Task: estimate the DFT-PBE result for Cr5Te8 [P-3m1, #164].
Answer: near-Fermi-level density of states (DOS, window half-width ≈ 0.4 eV) 0.435 states/eV per atom, spin polarisation in the vicinity of the Fermi level 65.76 % and largest local magnetic moment (spin contribution) 3.104 Bohr magnetons

Q: What does DFT-r2SCAN give for Hf2Nb3WN6 [P3m1, #156]?
A: The near-Fermi-level density of states (DOS, window half-width ≈ 0.4 eV) is 0.294 states/eV per atom.

Q: What does DFT-r2SCAN give for a (0001)-oriented surface of beta-silicon nitride (5.9 Å slab) (remark: doubtful: it includes the strain energy of another functional's geometry)?
A: The specific surface energy is 2.89 J m⁻².
When Si3N4 (phase not stated) is measured, the mean surface energy is 1.8 J/m² (clean powder surface).

Task: estimate the DFT-PBE result for a (10-10)-oriented surface of ordered PbS0.75Se0.25 [R-3m, #166] (3.7 Å slab).
Answer: specific surface energy 0.38 J m⁻²

Task: estimate the DFT-r2SCAN result for Li2Pd7Pt5Cd2 [I-42m, #121].
Answer: mean atomic volume 15.1 Å³/atom

Task: estimate the SevenNet-0+D3(BJ) (machine-learned potential) result for a (1 1 1)-oriented surface of Mg2OsH6 [Fm-3m, #225] (7.6 Å slab).
Answer: specific surface energy 0.69 J m⁻²

Task: estimate the DFT-PBEsol result for the (10-10) surface of dhcp Pd [P63/mmc] (9.5 Å film).
Answer: workfunction 5.32 eV
In the lab, Pd (Fm-3m) shows a work function of 4.99 eV (Richardson value, thermionic emission).

Task: estimate the DFT-r2SCAN result for a neutral H interstitial in Au2O3 [Fdd2] (30-atom cell, Au-rich).
Answer: defect formation energy -0.42 eV

Task: estimate the DFT-PBEsol result for PbSiGe2 [Cm].
Answer: volumetric mass density 6.094 g/cm³, mean distance to the closest neighbouring atom 2.508 Å, lattice parameter a 13.81 Å, b-axis length 4.151 Å, c lattice constant 11.98 Å and conventional unit cell angle β 115.1 degrees

Task: estimate the DFT-PBEsol result for Hf2Ti2C3N [R3m, #160].
Answer: near-Fermi-level density of states (DOS, window half-width ≈ 0.4 eV) 0.194 states/eV per atom

Task: estimate the MACE-MPA-0 (machine-learned potential) result for a neutral platinum self-interstitial (Pt_{i}) in moncheite (platinum ditelluride) (supercell size: 27 atoms, chemical potential limit: Pt-rich).
Answer: defect formation energy 0.78 eV

Task: estimate the DFT (LDA) result for PdRuIrNiSi8 [P2/m] (remark: doubtful: it includes the strain energy of another functional's geometry).
Answer: energy relative to the composition-weighted average of Ru2IrNiSi8 and Pd2IrNiSi8 in their P2/m forms -13.40 meV per atom

Task: estimate the PBE+D3(BJ) result for a sheet of BiNbS2Se2 [Pm] (1 layer).
Answer: formation energy from the elements -0.51 eV per atom

Task: estimate the DFT-PBEsol result for a (0 0 1)-oriented surface of fcc iridium [Fm-3m, #225] (3.8 Å slab).
Answer: workfunction 5.83 eV
In experiments on it, the work function is 5.67 eV (fcc, single crystal, (001) face).

Q: What does DFT-r2SCAN give for substitutional hydrogen on the oxygen site (H_{O}) in CsOs2O6 [I41/amd, #141] (1/24 substitution)?
A: The lattice parameter a is 7.170 Å, the c lattice constant is 10.13 Å, the doped-site bond distance d_avg, averaged over the 2 nearest neighbours is 1.877 Å and the ΔV_atom/V_atom is -0.378 %.

Q: What does SCAN give for a (11-20)-oriented surface of InGaAl2P4 [P3m1, #156] (3.9 Å slab)?
A: The calculated smallest valence-to-conduction band gap at the same k-point is 2.419 eV.

Q: What does HSE06@PBE give for a (10-10)-oriented surface of NaLaTe2 [R-3m, #166] (5.3 Å slab)?
A: The ionization potential (IP) is 4.92 eV.

Task: estimate the DFT (LDA) result for YSc2AlN4 [R3m, #160] (remark: doubtful: it includes the strain energy of another functional's geometry).
Answer: formation energy from the elements -2.02 eV per atom

Q: What does DFT-PBE give for a neutral hafnium self-interstitial (Hf_{i}) in YHfZr2 [P3m1, #156] (supercell size: 48 atoms)?
A: The near-Fermi-level density of states (DOS, window half-width ≈ 0.4 eV) is 1.117 states/eV per atom.

Task: estimate the DFT-PBEsol result for a (11-20)-oriented surface of MnCo [P-6m2, #187] (6.1 Å slab) (remark: doubtful).
Answer: specific surface energy 3.83 J m⁻²

Q: What does HSE06@PBE give for a (1 0 0)-oriented surface of Al3B2P5 [Imm2, #44] (7.2 Å slab)?
A: The ionization potential (IP) is 5.97 eV.

Q: What does DFT-PBEsol give for a (11-20)-oriented surface of titanium aluminide [P-6m2, #187] (7.1 Å slab)?
A: The workfunction is 3.44 eV.

Q: What does rev-vdW-DF2 give for a neutral vacancy on the silicon sublattice (V_{Si}) in stishovite (silica) (supercell size: 48 atoms) (remark: doubtful: the moment doesn't fit the electron count, so bands are partly filled on this k-mesh)?
A: The net spin magnetisation per cell is 2.939 Bohr magnetons and the largest local magnetic moment (spin contribution) is 0.335 Bohr magnetons.

Task: estimate the DFT-PBE result for a neutral B interstitial in LaYCu2Sb4 [P4mm] (32-atom cell).
Answer: near-Fermi-level density of states (DOS, window half-width ≈ 0.4 eV) 0.255 states/eV per atom